First-principles data

compound, space group, case, theory, result
GaIr3Sc2, R-3m, on the lattice of Y2Ir3Ga, r²SCAN, avg. NN distance r_NN 2.690 Å; average of the 16 shortest interatomic distances from the Sc site 3.168 Å
SnPt2HfCa, I-4m2, on the lattice of CaTiPt2Sn, r²SCAN, avg. NN distance r_NN 2.728 Å; average of the 8 shortest interatomic distances from the Hf site 2.825 Å